Simulation summary

Crystal	Symmetry	System	Method	Remark	Result
ZnGe0.5Si0.5P2	I-42d	random alloy	DFT (r2SCAN)	-	heat of formation -0.35 eV/atom
ZWP	#60	F_O, 8d: 0.03, 0.17, 0.42	r2SCAN with HSE06 band edges	further charges may be stable	unpaired-spin count for q = +1 0.00; unpaired-spin count for q = 0 1; unpaired-spin count for q = -1 0.00
scheelite-type strontium chromate	-	Tm_Sr, at the chemical potential limit most favorable to the defect	r2SCAN with HSE06 band edges	further charges may be stable	formation energy ΔE_f with the Fermi level at the center of the bandgap -0.11 eV
hcp Cd	P63/mmc	(10-11) surface, ending in Cd over Cd	DFT (r2SCAN)	-	isotropic surface stress f (tensile positive) 0.6 N/m
9R-barium manganite	#166	-	r2SCAN+U	-	nearest-neighbour bond length d(Mn–O) 1.89 Å; nearest-neighbour bond length d(Ba–O) 2.84 Å
Pd4SrF12	#204	(110) facet, outermost layer 2 F, subsurface 2 F and F and, on the other side, outermost layer F, subsurface 2 Pd	DFT (r2SCAN)	-	γ_avg 0.51 J/m²; directionally averaged mean tensile surface stress f -0.4 N/m
Cu3EuPb2Sr2O8	#123	(001) facet, outermost layer a half-occupied layer of Cu, subsurface PbO	DFT (r2SCAN)	-	E_surf 0.83 J/m²
BaCuSeF	P4/nmm	(100) surface, ending in BaCuSeF over BaCuSeF, from the bulk band edges	hybrid DFT (HSE06)	-	electron affinity 1.21 eV